Calculated properties

- aqueous-phase reaction of the HF₂⁻ anion with the cyclic silicon nitride cluster SiF₂NH(SiH₂NH) that breaks the Si–N bond of SiF₂-NH, 3 further explicit waters, etchant at 1 mol/L, associative path: DLPNO-CCSD(T)/CBS//B3LYP-D4 plus ωB97M-V/SMD solvation (remark: this method missed its lab check; in ωB97M-V/SMD it lies below a neighboring minimum, so is no barrier from that side) ΔG‡(TS1) vs. separated reactants (Si–F formation, 25 °C) 29.6 kJ/mol
- bare AlN (101̄0) substrate, F atom (bonded to Al of the surface; one of 2 alike) of reacted XeF2 (split into Xe (on Al) and 2 × F (on Al)), coverage 1.08 per nm²: PBEsol ΔSCF on r2SCAN+rVV10 geometries (remark: its lab check passed, but had no case like this; other products may be lower) EB(F 1s) (adsorbate-free surface E_vac = 0, calibrated to one experimental line) 689.00 eV